Compound; Space group; Theory; Formation energy referenced to the Ima2 phases of Ca2Ga2O5 and Ca2Al2O5 [meV per atom]
Ca4AlGa3O10; C2, no. 5; DFT-PBEsol; -6.560